Calculated properties

BaSnS2 [Pnma] by r2SCAN+rVV10 → mean Bader charge (Ba) 1.49 e, mean Bader charge (Sn) 0.92 e, mean Bader charge (S) -1.20 e
Y2CoRuO6 [P21/c, no. 14] by r2SCAN+U → mean Bader charge (Y) 2.24 e, mean Bader charge (Co) 1.39 e, mean Bader charge (Ru) 1.77 e, mean Bader charge (O) -1.28 e
CsLiCoSe2 [I-4m2, no. 119] by r2SCAN+rVV10 → mean Bader charge (Cs) 0.79 e, mean Bader charge (Li) 0.87 e, mean Bader charge (Co) 0.72 e, mean Bader charge (Se) -1.18 e
Cs2RbCd2Cl7 [I4/mmm, no. 139] by r2SCAN+rVV10 → mean Bader charge (Cs) 0.87 e, mean Bader charge (Rb) 0.89 e, mean Bader charge (Cd) 1.23 e, mean Bader charge (Cl) -0.73 e
Cu2InGe [P21/m] by r2SCAN → mean Bader charge (Cu) -0.18 e, mean Bader charge (In) 0.42 e, mean Bader charge (Ge) -0.06 e
C3H8Cl5N2NaO2Os [P-1, no. 2] by r2SCAN+rVV10 → mean Bader charge (Na) 0.89 e, mean Bader charge (Os) 1.59 e, mean Bader charge (C) 0.31 e, mean Bader charge (O) -1.24 e, mean Bader charge (N) -0.81 e, mean Bader charge (H) 0.42 e
BaMgZnGe2 [I-4m2, no. 119] by r2SCAN → mean Bader charge (Ba) 1.23 e, mean Bader charge (Mg) 1.52 e, mean Bader charge (Zn) 0.02 e, mean Bader charge (Ge) -1.38 e
PdPt3Al4 [R3, no. 146] by r2SCAN → mean Bader charge (Pd) -1.46 e, mean Bader charge (Pt) -2.32 e, mean Bader charge (Al) 2.11 e
CsLiRhF6 [P312, no. 149] by r2SCAN → mean Bader charge (Cs) 0.96 e, mean Bader charge (Li) 0.92 e, mean Bader charge (Rh) 2.01 e, mean Bader charge (F) -0.65 e
EuYGe2O7 [C2, no. 5] by r2SCAN → mean Bader charge (Eu) 2.17 e, mean Bader charge (Y) 2.30 e, mean Bader charge (Ge) 2.50 e, mean Bader charge (O) -1.35 e
AgRhF5 [C2/c, no. 15] by r2SCAN → mean Bader charge (Ag) 1.00 e, mean Bader charge (Rh) 1.96 e, mean Bader charge (F) -0.59 e
Na2ZnBr4 [Pnma, no. 62] by r2SCAN+rVV10 → mean Bader charge (Na) 0.87 e, mean Bader charge (Zn) 1.03 e, mean Bader charge (Br) -0.69 e
Mg2ScS3 [P-3m1] by r2SCAN → mean Bader charge (Mg) 1.71 e, mean Bader charge (Sc) 1.63 e, mean Bader charge (S) -1.68 e
Zr6MoBi2 [P-62m, no. 189] by r2SCAN → mean Bader charge (Zr) 0.94 e, mean Bader charge (Mo) -2.28 e, mean Bader charge (Bi) -1.68 e
Y5Mg4Ru4 [I4/m, no. 87] by r2SCAN → mean Bader charge (Y) 1.42 e, mean Bader charge (Mg) 1.34 e, mean Bader charge (Ru) -3.11 e
Rh6IrGa [P4/mmm, no. 123] by r2SCAN → mean Bader charge (Rh) -0.09 e, mean Bader charge (Ir) -0.11 e, mean Bader charge (Ga) 0.65 e
Y2RhAu [P4/mmm] by r2SCAN → mean Bader charge (Y) 1.67 e, mean Bader charge (Rh) -1.77 e, mean Bader charge (Au) -1.57 e
Sr6AsP2N [P21/c, no. 14] by r2SCAN+rVV10 → mean Bader charge (Sr) 1.37 e, mean Bader charge (As) -2.03 e, mean Bader charge (P) -2.08 e, mean Bader charge (N) -2.05 e
K3Tl3ZrO8 [R-3m, no. 166] by r2SCAN → mean Bader charge (K) 0.84 e, mean Bader charge (Tl) 1.54 e, mean Bader charge (Zr) 2.64 e, mean Bader charge (O) -1.23 e
Cs2TlZn2F7 [I4/mmm, no. 139] by r2SCAN → mean Bader charge (Cs) 0.90 e, mean Bader charge (Tl) 0.89 e, mean Bader charge (Zn) 1.51 e, mean Bader charge (F) -0.82 e
Mg14CrSb [P-6m2, no. 187] by r2SCAN → mean Bader charge (Cr) -3.61 e, mean Bader charge (Sb) -2.68 e
ZrMn4Ge6 [Fmm2, no. 42] by r2SCAN → mean Bader charge (Zr) 1.57 e, mean Bader charge (Mn) 0.13 e, mean Bader charge (Ge) -0.35 e
Ba3Ga2Sb4 [C2/c, no. 15] by r2SCAN+rVV10 → mean Bader charge (Ba) 1.32 e, mean Bader charge (Ga) 0.31 e, mean Bader charge (Sb) -1.14 e
Sr8AgGa2 [C2/m, no. 12] by r2SCAN → mean Bader charge (Sr) 1.04 e, mean Bader charge (Ag) -2.69 e, mean Bader charge (Ga) -2.81 e